| Compound | System | Functional | Remark | (0/-2) charge transition level above the VBM of monoclinic HfO2 [eV] |
|---|---|---|---|---|
| interstitial O near the interface of monoclinic HfO2(001) on amorphous SiO2 | 2.2 Å into the monoclinic HfO2 from interface 1, bonded to 2 Hf + 1 O at charge +2, bonded to 2 Hf + 1 Si at charge -2 | r²SCAN | one site in one model; the defect moves or rebonds away from this site; not converged with the cell's size; its depth differs with its charge; the same calculation in HSE06 missed its lab check | 1.19 |